Calculated properties

Ti-Ni-Ga compound TiNi₄Ga (C2/m, no. 12) by r2SCAN meta-GGA -> DOS at the Fermi level 0.54 per eV per atom
barium palladium arsenide (Ba₃Pd₂As₂) (Immm, no. 71) by r2SCAN+rVV10 -> DOS at the Fermi level 0.33 per eV per atom
lanthanum gold silicide (La₃AuSi₃) (Imm2, no. 44) by r2SCAN meta-GGA -> DOS at the Fermi level 0.47 per eV per atom
Mg-Zr-V compound Mg₁₄ZrV (Amm2, no. 38) by r2SCAN meta-GGA -> DOS at the Fermi level 0.42 per eV per atom
Sc-Ru-In compound Sc₂RuIn (P4/mmm, no. 123) by r2SCAN meta-GGA -> DOS at the Fermi level 0.31 per eV per atom
barium indium phosphide (Ba₄InP₄) (P4₂/nmc, no. 137) by r2SCAN+rVV10 -> DOS at the Fermi level 0.87 per eV per atom
HfBi4 (P4/mcc) by r2SCAN+rVV10 -> DOS at the Fermi level 0.70 per eV per atom
Mg-Ti-Ga compound Mg₂TiGa (P4/mmm, no. 123) by r2SCAN meta-GGA -> DOS at the Fermi level 0.22 per eV per atom
scandium nickel germanide (ScNi₂Ge) (Cmcm, no. 63) by r2SCAN meta-GGA -> DOS at the Fermi level 0.43 per eV per atom
ordered Ba₀.₅Sr₀.₅Cu (P6̄m2, no. 187) by r2SCAN+rVV10 -> DOS at the Fermi level 0.56 per eV per atom
Y-Rh-In-Ga compound Y₂Rh₅InGa₂ (P4/mbm, no. 127) by r2SCAN meta-GGA -> DOS at the Fermi level 0.43 per eV per atom
Rh-Pt compound RhPt₄ (I4/m, no. 87) by r2SCAN meta-GGA -> DOS at the Fermi level 1.26 per eV per atom
Hf-Co-Sn compound Hf₂Co₃Sn₂ (R3m, no. 160) by r2SCAN meta-GGA -> DOS at the Fermi level 0.55 per eV per atom
Eu2ZnGa (Fm-3m) by r2SCAN meta-GGA -> DOS at the Fermi level 0.73 per eV per atom
Ba-Ag-Zn-Ga compound Ba₂Ag₃Zn₄Ga (P4̄m2, no. 115) by r2SCAN meta-GGA -> DOS at the Fermi level 0.48 per eV per atom
Mn-Rh-Pd-Zn compound MnRhPdZn (F4̄3m, no. 216) by r2SCAN meta-GGA -> DOS at the Fermi level 0.26 per eV per atom